[r2SCAN+U] tetragonal MnF2 (manganese(II) fluoride) (space group P42/nmc): electron DOS mass m_de = 0.49 m_0, effective density of states for electrons at T = 300 K = 8.7e+18 cm⁻³, ΔE to next CB (same spin) = 1.59 eV, effective mass of holes = 7.8 m_0, hole density-of-states effective mass = 7.5 m_0, effective density of states in the valence band at 300 K = 5.2e+20 cm⁻³
[DFT (r2SCAN)] monoclinic Zn3TeO6 (zinc orthotellurate) (space group C2/c): electron DOS mass m_de = 0.26 m_0, effective density of states for electrons at T = 300 K = 3.4e+18 cm⁻³, ΔE to next CB = 1.87 eV, effective mass of holes = 3.2 m_0, hole density-of-states effective mass = 2.8 m_0, effective density of states in the valence band at 300 K = 1.2e+20 cm⁻³
[r2SCAN+rVV10] tetragonal CuI4Li2 (space group P-42m): electron DOS mass m_de = 1.6 m_0, effective density of states for electrons at T = 300 K = 5.1e+19 cm⁻³, ΔE to next CB (same spin) = 3.80 eV, effective mass of holes = 2.7 m_0, hole density-of-states effective mass = 5.7 m_0, effective density of states in the valence band at 300 K = 3.4e+20 cm⁻³
[r2SCAN+rVV10] tetragonal Ag2S (silver sulfide) (space group P4/nmm): electron DOS mass m_de = 0.24 m_0, effective density of states for electrons at T = 300 K = 3e+18 cm⁻³, ΔE to next CB = 1.04 eV, effective mass of holes = 0.43 m_0, hole density-of-states effective mass = 0.75 m_0, effective density of states in the valence band at 300 K = 1.6e+19 cm⁻³; vs experimental value: Ag2S (α, monoclinic, P21/c): hole mass = 7.8 m_e (density-of-states)